First-principles data

Calculations on bowieite (Rh2S3) (no spin) with DFT-PBE yield a formation energy of -0.5 eV atom⁻¹. As measured, Rh2S3 (Pbcn) has a formation enthalpy of -262.47 kJ/mol (298 K).

With DFT (r2SCAN), we obtain for ZrBa3Sb2As3 [P6_3/mcm] a volumetric mass density of 5.54 g/cm^3, a signed distance to the hull of all other phases (positive above) of 142 meV atom⁻¹, a cohesive energy Ec of 3.89 eV atom⁻¹ and a N(EF) of 0.98 per eV per atom.

With DFT (r2SCAN), we obtain for Zr3Lu2O9 [C2] a volume of 12 A^3/atom.

With hybrid DFT (HSE06), we obtain for LuAuTe2 [C2/m] a theoretical smallest valence-to-conduction band separation at the same k-point of 1.95 eV.

Calculations on Cs2UO4 [I4/mmm] (no spin) with r2SCAN+rVV10 yield a volumetric mass density of 6.65 g/cm^3 and a cohesive energy Ec of 5.59 eV atom⁻¹. Experiment gives Cs2UO4 (tetragonal, I4/mmm) a density of 6.6 g/cm³ (298 K).

With DFT (r2SCAN), we obtain for CuLaSb [P6_3/mmc] a shear modulus G of 47 GPa and a Young's modulus of 118 GPa.

With r2SCAN with spin-orbit coupling, we obtain for BiTeBr [P3m1] an αR (CBM, r2SCAN) of 2.54 eV Å, a single-axis share of the spin texture at the conduction band minimum in r²SCAN of 50 %, an overall weight of one spin axis in the CB-edge spin texture with the r2SCAN meta-GGA of 50 % and a valence-band-edge valley splitting calculated with r²SCAN of 0.000 meV.

With HSEsol, we obtain for ScBaNaP2 [I-4m2] a theoretical smallest valence-to-conduction band separation at the same k-point of 1.22 eV and a volumetric mass density of 3.57 g/cm^3.

Calculations on Ba4Mn3NbO12 [R-3m] with DFT (r2SCAN) yield a volumetric mass density of 6.25 g/cm^3, a signed distance to the hull of all other phases (positive above) of 2 meV atom⁻¹ and a cohesive energy Ec of 5.71 eV atom⁻¹.

Calculations on SrI2O6 [P-3] with HSE06+D3 yield a theoretical smallest valence-to-conduction band separation at the same k-point of 5.85 eV and a volumetric mass density of 5.06 g/cm^3. When SrI2O6 (P-1) is measured, the density is 5.045 g/cm³ (288 K).

Calculations on Al2CuLiSe4 [Pc] with DFT (r2SCAN) yield a volumetric mass density of 4.09 g/cm^3, a signed distance to the hull of all other phases (positive above) of 8 meV atom⁻¹ and a cohesive energy Ec of 3.85 eV atom⁻¹.

Calculations on BaZn2Sn2 [P4/nmm] with DFT-PBE yield a volumetric mass density of 6.38 g/cm^3, a signed distance to the hull of all other phases (positive above) of -32 meV atom⁻¹, a cohesive energy Ec of 2.51 eV atom⁻¹ and a N(EF) of 0.29 per eV per atom. In the lab, it shows a density of 6.63 g/cm³ (CaBe2Ge2 type, measured density).

Calculations on Ag7Hf2 [I4/mmm] with DFT (r2SCAN) yield a bulk modulus B of 106 GPa.

With DFT (r2SCAN), we obtain for AlRb3F6 [Fm-3m] a volumetric mass density of 3.79 g/cm^3, a signed distance to the hull of all other phases (positive above) of 5 meV atom⁻¹ and a cohesive energy Ec of 4.52 eV atom⁻¹.

Calculations on CuFeSe2 [Fmm2] with a study of an altermagnet's splitting in HSE06 (with r2SCAN's k-mesh correction) (remark: from a coarse k-mesh) yield a HSE06 mean altermagnetic band splitting of 0.066 eV.

With DFT-PBEsol, we obtain for tetragonal KN3 [I4/mcm] a volumetric mass density of 2.08 g/cm^3. Experimentally, it has a density of 2.038 g/cm³.